According to r2SCAN, the (01-12) surface of TaCo3Ga2 in P-3m1, #164 has an E_surf of 2.10 J/m^2.
At the r²SCAN+rVV10 level, Pd4AuIn3 in P4/mmm, #123 shows a net magnetic moment μ of 0.00 μ_B/atom.